First-principles data

LuOF (space group P21/c) / r²SCAN, from the elastic constants / polycrystalline longitudinal sound velocity: 5.08 km/s / transverse elastic wave velocity vt of the polycrystalline material: 2.67 km/s / ΘD (elastic): 373 K
AgCo4Sc5 (space group P4/mmm) / r²SCAN, from the elastic constants / polycrystalline longitudinal sound velocity: 5.45 km/s / transverse elastic wave velocity vt of the polycrystalline material: 3.14 km/s / ΘD (elastic): 409 K
TmVO4 (space group I41/amd) / r²SCAN+U, from the elastic constants / polycrystalline longitudinal sound velocity: 6.14 km/s / transverse elastic wave velocity vt of the polycrystalline material: 3.10 km/s / ΘD (elastic): 431 K
V2Cu2CaO8 (space group P21/c) / r²SCAN+U, from the elastic constants / polycrystalline longitudinal sound velocity: 5.47 km/s / transverse elastic wave velocity vt of the polycrystalline material: 2.83 km/s / ΘD (elastic): 387 K
BaZrSi3O9 (space group P-6c2) / r²SCAN, from the elastic constants / polycrystalline longitudinal sound velocity: 6.85 km/s / transverse elastic wave velocity vt of the polycrystalline material: 3.67 km/s / ΘD (elastic): 503 K
beta-zinc molybdate / r²SCAN+U, from the elastic constants / polycrystalline longitudinal sound velocity: 5.96 km/s / transverse elastic wave velocity vt of the polycrystalline material: 2.64 km/s / ΘD (elastic): 392 K
cadmium diarsenide (CdAs2) (space group I4122) / r²SCAN+rVV10, from the elastic constants / polycrystalline longitudinal sound velocity: 3.63 km/s / transverse elastic wave velocity vt of the polycrystalline material: 1.94 km/s / ΘD (elastic): 216 K
ZnSc2S4 (space group Fd-3m) / r²SCAN, from the elastic constants / polycrystalline longitudinal sound velocity: 6.36 km/s / transverse elastic wave velocity vt of the polycrystalline material: 3.37 km/s / ΘD (elastic): 408 K